First-principles data

r²SCAN+rVV10 and r²SCAN predicts that hexagonal BaAs (space group P$\bar{6}$2m, #189) has a mean electronic permittivity of 7.30.
DFT-r2SCAN predicts that cubic CsMgAsO$_4$·6H$_2$O (space group F$\bar{4}$3m, #216) has a mean electronic permittivity of 2.30.
In the lab, GaSb (cubic, F-43m) shows an electronic permittivity of 14.4. r²SCAN+rVV10 and r²SCAN predicts that wurtzite gallium antimonide has a mean electronic permittivity of 13.95.
DFT-r2SCAN gives tetragonal LaYV$_2$O$_8$ (space group I$\bar{4}$m2, #119) a mean electronic permittivity of 4.00, a mean static permittivity of 11.7, a mean polar phonon of 61 meV and a mean phonon of 47 meV.
DFT-r2SCAN predicts that orthorhombic lanthanum tantalum oxynitride (LaTaON$_2$) (space group Fmmm, #69) has a mean electronic permittivity of 10.07.
DFT-r2SCAN predicts that rhombohedral BiSc$_3$(BO$_3$)$_4$ (space group R32, #155) has a mean electronic permittivity of 3.83.
r²SCAN+rVV10 and r²SCAN predicts that hexagonal GST-147 has a mean electronic permittivity of 41.82.
DFT-r2SCAN gives Mg2ZnSb2 (space group P3m1) a mean electronic permittivity of 14.53.
DFT-r2SCAN gives tetragonal Cu$_2$HgSiS$_4$ (space group I$\bar{4}$2m, #121) a mean electronic permittivity of 8.34.
r²SCAN+rVV10 and r²SCAN gives tetragonal NdTeO$_3$Br (space group P4/nmm, #129) a mean electronic permittivity of 6.77.
r²SCAN+rVV10 and r²SCAN predicts that tetragonal CdIn$_2$SiAs$_4$ (space group I$\bar{4}$2m, #121) has a mean electronic permittivity of 11.88.
DFT-r2SCAN gives trigonal strontium zinc tantalate (Sr$_3$ZnTa$_2$O$_9$) (space group P$\bar{3}$m1, #164) a mean electronic permittivity of 4.20.
r²SCAN+rVV10 and r²SCAN predicts that orthorhombic Ag$_2$SnTeS$_2$ (space group Imm2, #44) has a mean electronic permittivity of 9.24.
r²SCAN+rVV10 and r²SCAN predicts that tetragonal Ag$_3$CuIn$_4$Te$_8$ (space group P$\bar{4}$, #81) has a mean electronic permittivity of 10.44.
DFT-r2SCAN gives tetragonal Nb$_2$Rh$_2$GaSb (space group I$\bar{4}$2d, #122) a mean electronic permittivity of 21.77.
DFT-r2SCAN predicts that orthorhombic distrontium silicide (space group Pnma, #62) has a mean electronic permittivity of 12.42.
r²SCAN+U and r²SCAN predicts that orthorhombic La$_4$NiO$_8$ (space group Cmmm, #65) has a mean electronic permittivity of 5.76.
DFT-r2SCAN predicts that triclinic ordered Hf$_{0.75}$Ti$_{0.25}$O$_2$ (space group P$\bar{1}$, #2) has a mean electronic permittivity of 5.00, a mean static permittivity of 22.3, a mean polar phonon of 78 meV and a mean phonon of 47 meV.
DFT-r2SCAN predicts that monoclinic AuGeAs (space group C2, #5) has a mean electronic permittivity of 24.54.
Measurements on PbZrO3 (Pbam) find an electronic permittivity of 4.8. DFT-r2SCAN predicts that orthorhombic PZO (PbZrO$_3$) (space group Amm2, #38) has a mean electronic permittivity of 5.49.
DFT-r2SCAN predicts that CdIn2GeN4 (space group I-42m) has a mean electronic permittivity of 7.73.
r²SCAN+rVV10 and r²SCAN gives cubic La$_3$Cu$_3$Bi$_4$ (space group I$\bar{4}$3d, #220) a mean electronic permittivity of 25.27.
DFT-r2SCAN gives CaIn2As2O7 (space group R32) a mean electronic permittivity of 3.26.
r²SCAN+rVV10 and r²SCAN predicts that orthorhombic Ba(NH$_3$)$_2$(BH$_4$)$_2$ (space group Pnc2, #30) has a mean electronic permittivity of 2.49.
DFT-r2SCAN gives CuNiSbS3 (space group P212121) a mean electronic permittivity of 18.36.
DFT-r2SCAN gives M-LiTa$_3$O$_8$ a mean electronic permittivity of 4.70, a mean static permittivity of 25.5, a mean polar phonon of 83 meV and a mean phonon of 47 meV.
DFT-r2SCAN predicts that trigonal BaSrCaMgSi$_2$O$_8$ (space group P3m1, #156) has a mean electronic permittivity of 3.16.
DFT-r2SCAN gives HPC-bismuth(III) oxide a mean electronic permittivity of 7.10.
r²SCAN+rVV10 and r²SCAN gives trigonal GaGeSbSe (space group P3m1, #156) a mean electronic permittivity of 10.70.
r²SCAN+rVV10 and r²SCAN gives tetragonal ordered In$_{0.5}$Ga$_{0.5}$As (space group I$\bar{4}$2d, #122) a mean electronic permittivity of 12.25.
DFT-r2SCAN gives tetragonal ThAl$_4$C$_4$ (space group I4/m, #87) a mean electronic permittivity of 11.62.
When Ta2O5 (phase not stated) is measured, the electronic permittivity is 4.84 (from refractive index squared) and the static permittivity is 27 (293 K). DFT-r2SCAN gives B-Ta2O5 (space group C2/c) a mean electronic permittivity of 5.10, a mean static permittivity of 30.4, a mean polar phonon of 86 meV and a mean phonon of 48 meV.